Task: estimate the LDA result for HfU<sub>3</sub>N<sub>4</sub> (Pm-3m, no. 221).
Answer: alloy formation enthalpy from the Fm-3m parent compounds UN and HfN -6.559 meV atom⁻¹, Poisson's ratio (Hill) 0.321, longitudinal sound speed in the polycrystalline material 5.204 km s⁻¹, polycrystalline transverse sound velocity 2.670 km s⁻¹ and Debye temperature from elastic constants 378.3 K